crystal  symmetry  functional  result
Ba3Ag2In  Cmmm  r²SCAN  average QTAIM atomic volume of Ba 30.8 Å³; average QTAIM atomic volume of Ag 38.9 Å³; average QTAIM atomic volume of In 44.1 Å³
NbVCo2  P4/mmm, tetragonal  r²SCAN  average QTAIM atomic volume of Nb 14.3 Å³; average QTAIM atomic volume of V 10.5 Å³; average QTAIM atomic volume of Co 14.3 Å³
alpha-krypton difluoride  I4/mmm, tetragonal  r2SCAN+rVV10  average QTAIM atomic volume of Kr 23.5 Å³; average QTAIM atomic volume of F 14.6 Å³
Cs2Pb(CO3)2  R-3m, rhombohedral  r²SCAN  average QTAIM atomic volume of Cs 32.8 Å³; average QTAIM atomic volume of Pb 22.2 Å³; average QTAIM atomic volume of C 3.6 Å³; average QTAIM atomic volume of O 16.6 Å³
Y4CS  P2/m, monoclinic  r²SCAN  average QTAIM atomic volume of Y 23.6 Å³; average QTAIM atomic volume of C 22.0 Å³; average QTAIM atomic volume of S 27.7 Å³
NiAuSn2  Pmmn  r²SCAN  average QTAIM atomic volume of Ni 13.8 Å³; average QTAIM atomic volume of Au 25.0 Å³; average QTAIM atomic volume of Sn 20.7 Å³
Zr3Fe20B6  Fm-3m, cubic  r²SCAN  average QTAIM atomic volume of Zr 12.7 Å³; average QTAIM atomic volume of Fe 11.5 Å³; average QTAIM atomic volume of B 9.4 Å³
LiTmSn  P63mc, hexagonal  r²SCAN  average QTAIM atomic volume of Li 3.5 Å³; average QTAIM atomic volume of Tm 18.8 Å³; average QTAIM atomic volume of Sn 44.4 Å³
PtCu3Zn4  Pmma, orthorhombic  r²SCAN  average QTAIM atomic volume of Pt 19.3 Å³; average QTAIM atomic volume of Cu 12.5 Å³; average QTAIM atomic volume of Zn 11.8 Å³
Bi2FeSbO8  Cmmm, orthorhombic  r2SCAN+U  average QTAIM atomic volume of Bi 14.8 Å³; average QTAIM atomic volume of Fe 8.4 Å³; average QTAIM atomic volume of Sb 9.6 Å³; average QTAIM atomic volume of O 13.8 Å³
Ba3InP3  Pnma, orthorhombic  r2SCAN+rVV10  average QTAIM atomic volume of Ba 28.7 Å³; average QTAIM atomic volume of In 22.0 Å³; average QTAIM atomic volume of P 36.8 Å³
Ba2Pd4GaGe3  P-4m2, tetragonal  r²SCAN  average QTAIM atomic volume of Ba 24.5 Å³; average QTAIM atomic volume of Pd 21.7 Å³; average QTAIM atomic volume of Ga 17.0 Å³; average QTAIM atomic volume of Ge 19.4 Å³
Ti2NiZn  Pmma, orthorhombic  r²SCAN  average QTAIM atomic volume of Ti 11.2 Å³; average QTAIM atomic volume of Ni 17.2 Å³; average QTAIM atomic volume of Zn 18.1 Å³
Ta2MnFe3  R-3m, rhombohedral  r²SCAN  average QTAIM atomic volume of Ta 15.2 Å³; average QTAIM atomic volume of Mn 12.3 Å³; average QTAIM atomic volume of Fe 12.7 Å³
SnGe2Cl6  C2/c, monoclinic  r2SCAN+rVV10  average QTAIM atomic volume of Sn 26.8 Å³; average QTAIM atomic volume of Ge 18.7 Å³; average QTAIM atomic volume of Cl 30.2 Å³
Nb6VSn  Cmmm  r²SCAN  average QTAIM atomic volume of Nb 17.7 Å³; average QTAIM atomic volume of V 13.7 Å³; average QTAIM atomic volume of Sn 22.5 Å³
La4Au3Sn  Pmm2, orthorhombic  r²SCAN  average QTAIM atomic volume of La 24.6 Å³; average QTAIM atomic volume of Au 33.0 Å³; average QTAIM atomic volume of Sn 35.1 Å³
ErTi2Ga4  I4/mmm, tetragonal  r²SCAN  average QTAIM atomic volume of Er 16.3 Å³; average QTAIM atomic volume of Ti 12.3 Å³; average QTAIM atomic volume of Ga 20.3 Å³
Sc2CuIn8  P4/mmm, tetragonal  r²SCAN  average QTAIM atomic volume of Sc 13.3 Å³; average QTAIM atomic volume of Cu 15.7 Å³; average QTAIM atomic volume of In 25.3 Å³
Ta2Cu  I4/mmm  r²SCAN  average QTAIM atomic volume of Ta 16.6 Å³; average QTAIM atomic volume of Cu 14.6 Å³
La6Ir3Ag  P21/m, monoclinic  r²SCAN  average QTAIM atomic volume of La 26.5 Å³; average QTAIM atomic volume of Ir 35.6 Å³; average QTAIM atomic volume of Ag 37.3 Å³
Hf4MnCu  P4/mmm  r²SCAN  average QTAIM atomic volume of Hf 18.7 Å³; average QTAIM atomic volume of Mn 19.8 Å³; average QTAIM atomic volume of Cu 18.8 Å³
YMn3Ge2  C2/m, monoclinic  r²SCAN  average QTAIM atomic volume of Y 16.1 Å³; average QTAIM atomic volume of Mn 14.0 Å³; average QTAIM atomic volume of Ge 23.3 Å³
CaLaTi2O6  Pc  r2SCAN+U  average QTAIM atomic volume of Ca 11.7 Å³; average QTAIM atomic volume of La 17.3 Å³; average QTAIM atomic volume of Ti 7.2 Å³; average QTAIM atomic volume of O 12.6 Å³
Ba5Rh2Au  I4/mcm, tetragonal  r²SCAN  average QTAIM atomic volume of Ba 32.3 Å³; average QTAIM atomic volume of Rh 32.9 Å³; average QTAIM atomic volume of Au 46.7 Å³
Zr4Zn2S  C2/m, monoclinic  r²SCAN  average QTAIM atomic volume of Zr 17.6 Å³; average QTAIM atomic volume of Zn 22.3 Å³; average QTAIM atomic volume of S 20.9 Å³
K4Rh3IrO8  R-3m, rhombohedral  r²SCAN  average QTAIM atomic volume of K 15.9 Å³; average QTAIM atomic volume of Rh 12.9 Å³; average QTAIM atomic volume of Ir 14.4 Å³; average QTAIM atomic volume of O 10.7 Å³
RbTlPb2I6  R3, rhombohedral  r2SCAN+rVV10  average QTAIM atomic volume of Rb 30.7 Å³; average QTAIM atomic volume of Tl 35.6 Å³; average QTAIM atomic volume of Pb 26.7 Å³; average QTAIM atomic volume of I 54.3 Å³
Rb2CuCl3  Pnma, orthorhombic  r2SCAN+rVV10  average QTAIM atomic volume of Rb 26.7 Å³; average QTAIM atomic volume of Cu 15.2 Å³; average QTAIM atomic volume of Cl 31.9 Å³
La3Ag2In7  R-3m, rhombohedral  r²SCAN  average QTAIM atomic volume of La 26.2 Å³; average QTAIM atomic volume of Ag 22.7 Å³; average QTAIM atomic volume of In 25.9 Å³
Rb2ThPuSe4  P2/m  r2SCAN+rVV10  average QTAIM atomic volume of Rb 28.6 Å³; average QTAIM atomic volume of Th 23.0 Å³; average QTAIM atomic volume of Pu 23.3 Å³; average QTAIM atomic volume of Se 38.2 Å³
ScCo3P2  C2/m, monoclinic  r²SCAN  average QTAIM atomic volume of Sc 10.0 Å³; average QTAIM atomic volume of Co 10.9 Å³; average QTAIM atomic volume of P 14.7 Å³